Task: estimate the r2SCAN ΔSCF on r2SCAN+rVV10 geometries result for a C atom (bonded to 3 H and Ga, and to Zr of the surface) of intact adsorbed GaMe3 on bare monoclinic ZrO2(-111) (coverage 0.75 per nm²) (remark: its lab check passed, but had no case like this).
Answer: E_B(C 1s) (adsorbate-free surface E_vac = 0, calibrated to one experimental line) 288.54 eV

Task: estimate the r2SCAN ΔSCF on r2SCAN+rVV10 geometries result for a C atom (in C4F4; bonded to F and C, and to O of the surface) of reacted hexafluorobutadiene (split into C4F4 (on Hf and O) and 2 × F (on Hf)) on bare monoclinic HfO2(001) (coverage 0.95 per nm²) (remark: its lab check passed, but had no case like this; the surface is metastable, as it has a lower form; other products may be lower; less sure, as electrons probably drifted into a level that the hole pulls down).
Answer: E_B(C 1s) (adsorbate-free surface E_vac = 0, calibrated to one experimental line) 295.71 eV

Task: estimate the PBEsol ΔSCF on r2SCAN+rVV10 geometries result for a C atom (in C2H5Al; bonded to 3 H and C) of the adsorbed product of the step O-H* + O-AlEt2* → (O)2AlEt* + C2H6 (earlier: AlEt3 monomer binds at O-H and loses Et as C2H6) on hydroxyl-covered hexagonal La2O3(0001) bearing 10.0 OH groups per square nanometer (coverage 0.83 per nm²) (remark: its lab check passed, but had no case like this; one of several forms of this termination; the surface is metastable, as it has a lower form; the product may have lower forms; a little less sure, as it converged slowly).
Answer: E_B(C 1s) (adsorbate-free surface E_vac = 0, calibrated to one experimental line) 288.60 eV

Task: estimate the PBEsol ΔSCF on r2SCAN+rVV10 geometries result for a C atom (bonded to H, N and C, and to C of the surface; one of 2 alike) of intact adsorbed pyridine on clean 4H-SiC(11-20) surface (coverage 0.93 per nm²).
Answer: E_B(C 1s) (adsorbate-free surface E_vac = 0, calibrated to one experimental line) 291.04 eV and C 1s CLS relative to the substrate component 2.94 eV